Ca2CuO3 in Immm was studied in vdW-DF-cx, where its energy of formation equals -2.33 eV/atom.